Computed values

ωB97M-V/SMD//B3LYP-D4 with no outer waters predicts that [WO2(C6H5O)(OH)2]⁻(aq) (trigonal bipyramidal, singlet, ligand bound by 1 phenolic O; ligand, in any protonation state: phenolate) has a Wiberg bond order of the W–O bond to the ligand's phenolic group of 0.64, a min. Wiberg BO for W–O(oxo) of 1.55, a highest Wiberg bond index between tungsten and an oxo oxygen of 1.59, a min. W–O(hydroxo) Wiberg bond order (WBO) of 0.63 and a highest WBI among the W–OH bonds of 0.73.